Calculated properties

DFT (LDA) predicts that ordered Sc<sub>0.5</sub>In<sub>0.5</sub>N(010) in C2/m (4.8 Å film) has a work function φ of 4.38 eV.